Computed values

1. (11-20)-oriented delafossite LaCuO2 surface [R-3m, no. 166], 3.8 Å film: GGA-PBEsol γ_surf 0.7 J/m^2
2. (0001)-oriented hexagonal lanthanum sesquioxide surface [P-3m1, no. 164], 6.0 Å film: HSE06@PBE ionization energy 6.7 eV
3. Co3Fe [Pm-3m, no. 221]: PET-OMat-S (machine-learned potential) volume 11 A^3/atom
4. MoCoSi [Pnma, no. 62]: revPBE N(E) within ~0.4 eV of E_F 0.838 states/eV per atom
5. (0 1 0)-oriented Ge2ScSbTe5 surface [Cm, no. 8], 5.9 Å film: r²SCAN (remark: doubtful: it includes the strain energy of another functional's geometry) γ_surf 0.1 J/m^2
6. rock-salt LiCl [Fm-3m], (110) surface, 14.3 Å film: HSE06@PBE ionization energy 7.7 eV
7. Si2GeSn [Cm]: r²SCAN enthalpy of formation 0.1 eV/atom
8. zinc tin nitride (ZnSnN2) [R3m, no. 160], (11-20) slab, 6.8 Å film: HSE theoretical band gap 0.9 eV
9. HfZrS2Se2 [P-3m1, no. 164]: r2SCAN+D3(BJ) theoretical max. energy gap near E_F 0.583 eV, theoretical energy gap between occupied and unoccupied states 0.583 eV
10. Hf2Si3C5 [P3m1, no. 156], N_C defect (site 5 of 5), 1 in 15: AM05 (remark: doubtful: the moment doesn't fit the electron count, so bands are partly filled on this k-mesh) theoretical max. energy gap near E_F 0.981 eV, theoretical energy gap between occupied and unoccupied states 0.000 eV
11. half-Heusler lanthanum platinum bismuthide, neutral B_i defect, 24-atom cell: GGA-PBEsol (remark: doubtful: the moment doesn't fit the electron count, so bands are partly filled on this k-mesh) net μ_spin per cell 0.650 μ_B, largest atomic spin magnetic moment 0.192 μ_B
12. Au2BrCl [I-4m2, no. 119]: PET-MAD-S 1.6+D3(BJ) (machine-learned potential) enthalpy of formation -0.3 eV/atom